Calculated properties

1. Al2Cr5CN2 (space group R-3m), collinear AFM, moments changing sign from one (11-20) plane to the next: GAM (remark: doubtful: it includes the strain energy of another functional's geometry) energy relative to the ferromagnetic start -29.63 meV per Cr atom
2. CsK2Cr3Te6 (space group C2/m), spins alternating (001) planes: HSE06 hybrid DFT (remark: doubtful: it includes the strain energy of another functional's geometry) energy relative to the ferromagnetic start -6.01 meV per Cr atom
3. CrAl4 (space group I4/m), no spin: vdW-DF-cx (remark: doubtful: it includes the strain energy of another functional's geometry) energy relative to the ferromagnetic start 18.27 meV per Cr atom
4. AuPt6Cr (space group P4/mmm), collinear AFM, moments changing sign from one (100) plane to the next: GGA-PBEsol (remark: doubtful) energy relative to the ferromagnetic start 17.75 meV per Cr atom